Simulation summary

HSE predicts that Sr2Bi3 [Immm] has a softest optical mode frequency at q = 0 (negative if unstable) of 42.14 1/cm.

PBEsol+D4 predicts that rubidium dibromoiodide [#166] has a softest optical mode frequency at q = 0 (negative if unstable) of 37.20 1/cm, a mean high-frequency relative permittivity of 4.131, a directionally averaged long-wavelength refractive index of 2.032 and an optical birefringence (extraordinary minus ordinary) of 0.661.